[GGA-PBEsol] hydroxylated (001) face of monoclinic-phase HfO2 with bridge-bonded OH at an areal density of 7.6 nm⁻², band of the bend of OH bonded to two Hf (the highest in wavenumber of 4 such; one mode per cell) at the reacting site after the step O-H* + HfCl4 → O-HfCl3* + HCl, lateral cell size 1.1 nm² (remark: not checked against measurements; the product may have lower forms): IR band intensity per simulation cell (electric field along the surface normal) = 0.1 km/mol
[r²SCAN] palladium silicide (Pd2Si) (P-62m, no. 189), B at an interstitial site (B_i), P_B2H6 = P_H2 = 1 bar, solid solution only, compounds not considered (remark: not checked against measurements): log10 of the boron solubility (atoms per host atom) at 100 °C = -7.6